Simulation summary

r2SCAN run on Mn substituting for Ni at the (110) twin boundary in MnP-type NiSi, 1.47 solute atoms per nm² finished: nearest-neighbor Mn-Si distance (shortest) = 2.30 Å, nearest-neighbor Mn-Ni distance (shortest) = 2.60 Å, net Bader charge of the Mn solute atom = 0.22 e, normal expansion relative to the clean grain boundary = 0.01 Å